Computed values

Within r²SCAN+U, MoHf2O6 (P-1) (remark: without scattering by spins) is found to have a lattice thermal conductivity along a at 300 K by the Boltzmann equation in r2SCAN+U of 25.11 W/(m K), a lattice thermal conductivity along b at 300 K by the Boltzmann equation in r2SCAN+U of 15.60 W/(m K), a lattice thermal conductivity along c at 300 K by the Boltzmann equation in r2SCAN+U of 18.21 W/(m K), a lattice thermal conductivity in its best direction at 300 K by the Boltzmann equation in r2SCAN+U of 25.13 W/(m K) and a mean lattice thermal conductivity with one isotope of each element at 300 K by the Boltzmann equation in r2SCAN+U of 19.61 W/(m K).